Calculated properties

With AM05, we obtain for ordered Ta0.2Nb1.8C (space group P3m1) an electronic density of states near the Fermi level (within about 0.4 eV) of 0.488 states/eV per atom.

Calculations on a Co5Rh4(110) slab (space group I4/mmm) (10.8 Å thick film) with DFT (r2SCAN) yield an electronic density of states near the Fermi level (within about 0.2 eV) of 0.958 states/eV per atom, a spin polarization P close to the Fermi level of -50.86 % and a largest atomic spin magnetic moment of 2.142 μB.